Computed values

With hybrid DFT (HSE06), we obtain for LaP7 (P21/c) a computed electronic band gap of 1.4 eV.
Calculations on Ag32Zr8OSe31 (Cm) with HSEsol yield a crystal density of 6.11 g/cm³ and a formation energy ΔE_cp relative to the most competing phases of 54 meV per atom.